Calculated properties

## amorphous mixed oxide of indium, gallium and zinc in the atomic proportions 3:2:1, In atom (bonded to 5 O at 2.10 to 2.39 Å), melt-quench model no. 8, without defects
LAK on r2SCAN geometries results
remark: such values missed their lab check, which had only other elements; a learned potential made the glass
¹¹⁵In quadrupole coupling C_Q (eQV_zz/h): 157 MHz

## wurtzite AlN, Cr substituting for Al (CrAl), total magnetization (μB): 2 for q = +1, 3 for q = 0
hybrid DFT (HSE06) results
remark: such energies were too low in their lab check
photon energy of vertical emission on electron capture at charge +1, if radiative: 2.21 eV
vertical photoionization energy for electron emission from charge state 0: 3.98 eV
vertical transition energy for radiative hole capture, initial charge state 0: 1.61 eV
vertical photoionisation energy for hole release from charge state +1: 3.39 eV

## monolayer ZrSSe on monolayer HfSe2, S-Zr-Se from the bottom, in AbC AbC stacking, atomic planes listed from the bottom, A/B/C for anions, layers strained to share one in-plane unit cell
rev-vdW-DF2 results
remark: not checked against measurements
out-of-plane potential difference (top minus bottom, in vacuum): -55.6 mV
interlayer C-mode frequency (rigid-layer approximation): 17.0 cm-1
interlayer breathing mode frequency in the rigid-layer approximation: 33.1 cm-1

## the aqueous cleavage of the Si-O bond of Si(OH)F2-OH by HF with H3O⁺, 3 further explicit waters, etchant at 1 mol/L, its parts already together, associative path
LC-ωPBE-D3(BJ)/SMD//B3LYP-D4 results
remark: this method missed its lab check
ΔG at 25 °C from the separated reactants to the first transition state (Si–F bond formation with hydrogen transfer): 50.3 kJ mol⁻¹
relative free energy ΔG of the adduct IM1 at 25 °C (separated reactants taken as zero): 25.7 kJ mol⁻¹

## R-3c α-Ga2O3 with 1.56% Ce_Ga (Ce concentration 6.5×10²⁰ cm⁻³), periodic dopants in charge state q = 0, undoped lattice parameters from r2SCAN, w/o SOC
TASK on r2SCAN geometries results
remark: the same calculation in HSE06 missed its lab check; dopant states pin the Fermi level, so the carrier count is an estimate
calculated change in the gap between the host-like VBM and CBM on doping: 0.077 eV

## (CH3)3CNH/Al3Ta(110) (Al-terminated, Al precoverage 17.2 nm⁻²), in-plane cell area 1.4 nm²
optB88-vdW//rev-vdW-DF2 results
remark: the same calculation in rev-vdW-DF2 missed its lab check on clean surfaces
energy of formation from CH4(g), NH3(g) and H2(g): 1.09 eV
coverage-induced change in adsorption energy from the clean surface (positive if weaker): -0.06 eV

## amorphous Ga-Zn mixed oxide with a molar Ga-to-Zn ratio of 1:1, Ga atom (bonded to 4 O; to 5 O without the defect; 3.20 Å from the defect) at interstitial H (charge -1; as H on metal; nearest metals Zn at 1.6 Å, Zn at 1.8 Å, Ga at 3.1 Å, Ga at 3.2 Å and Zn at 3.3 Å)
DFT (r2SCAN) results
remark: such values missed their lab check; a learned potential made the glass; usually not the lowest form at this charge
⁷¹Ga QCC (C_Q): 35.1 MHz
EFG asymmetry parameter η: 0.16

## N2 interstitial in amorphous Ga-Zn oxide with a cation ratio of Ga:Zn = 5:1, Fermi energy at the conduction band edge, relative to gaseous N2
DFT (r2SCAN) results
remark: a learned potential made the glass; not checked against measurements; without dispersion
standard deviation among sites neighboring voids of the formation energy of the defect with charge 0: 0.35 eV

## cubic OsSi (Pm-3m, no. 221), isolated [100] wire in vacuum, 0.81 nm in diameter,, 12 atoms per unit cell, composition Os6Si6, T = 300 K, transport along the wire axis
PBEsol on rescaled r2SCAN geometries results
remark: not checked against measurements; functionals differ widely on its moments; its moments gain little, and may vanish with more k-points
ballistic conductance Gb: 6.42 G₀
ballistic electrical conductance divided by cross-section area: 0.960 ×10¹⁵ S/m²
specific ballistic conductance (G/A) divided by its bulk value: 2.16
conductivity ratio σ/σ_bulk assuming equal, constant relaxation times: 0.595

## 4H-SiC (P63mc), Al on Si's site next to Cl on C's site, 4H polytype, charge +1, spin 1/2, on the hexagonal site of C and the hexagonal site of Si, about Cs symmetry, nucleus: Si with 4 C at 1.88 to 1.90 Å and 1 Si at 2.62 Å, 2.62 Å from the atom with the most spin, mean of 2 alike
PBEsol on HSE06 geometries results
Voronoi atomic spin population ρ: 0.043 electrons

## Sc at the Σ13 (510) symmetric tilt boundary with a [001] tilt axis in bcc molybdenum, taking the place of molybdenum atoms, 1.32 solute atoms per square nanometre
r2SCAN + Landauer transport results
remark: this method missed its lab check on pure metals' clean boundaries; may not be converged
solute-induced increase in specific grain boundary resistance: 0.142 fΩ m²
area-specific resistance: 0.730 fΩ m²
mean probability of electron backscattering at the interface: 47.4 %
area-normalised Landauer conductance, G/A: 0.6489 ×10¹⁵ S/m²

## zinc-blende GaP, Cl substituting for P (ClP), total magnetization (μB): 1 for q = +1, 0 for q = 0
DFT (r2SCAN) results
remark: one charge is never the lowest (negative U)
offset ΔQ of the potential energy curve minima for charge states +1 and 0: 12.47 amu^½ Å
largest atomic displacement between the +1 and 0 charge states: 0.93 Å

## atomic Rh adsorbed on Rh(111) precovered with 6.0 P per nm², 1.01 nm² cell
r2SCAN+rVV10//rev-vdW-DF2 results
remark: the same calculation in rev-vdW-DF2 missed its lab check on clean surfaces; the surface itself rearranges; the slab's lower magnetic state isn't used
ΔEf (reference: Rh(s)): 0.16 eV
coverage-induced change in adsorption energy from the clean surface (positive if weaker): -1.46 eV

## V_O near the a-HfO2/a-Al2O3 interface, interface 1, depth 1.9 Å into a-HfO2, 3 hafnium neighbors
HISS results
remark: one site in one model; a metastable level in HSE06; the glass itself may hold the carrier; the defect moves or rebonds away from this site; a lower structure may be missing; the same calculation in HSE06 missed its lab check
ε(+2/+1) − E_VBM, a-HfO2: 6.25 eV

## the reaction AlH(CH3)2* → Al(CH3)2* + H* on Al/Rh-terminated RhAl(110) precovered with 7.9 CH3 per nm², 1.01 nm² cell
optB88-vdW//rev-vdW-DF2 results
remark: the same calculation in rev-vdW-DF2 missed its lab check on clean surfaces' barriers; the surface itself rearranges; the layer rearranges into a higher form than its reference, and a lower one may exist
activation energy from the adsorbed reactant: 0.28 eV
reverse activation barrier from the separately adsorbed products: 0.35 eV

## monoclinic HfO2 (P2_1/c, no. 14), Ba-vacancy pair (BaHf–VO), charge +1, spin 1/2, on the O site with 3 Hf at a mean 2.08 Å, about C1 symmetry, nucleus: O with 3 Hf at 2.05 to 2.18 Å and 1 O at 2.31 Å, 2.31 Å from the atom with the most spin
r2SCAN on HSE06 geometries results
remark: this charge is never the stable one; in a test radical the isotropic part was over 25% off the all-electron value
¹⁷O A_iso: -48.2 MHz
electron–nuclear dipolar coupling constant T for ¹⁷O (A∥ = A_iso + 2T): -40.0 MHz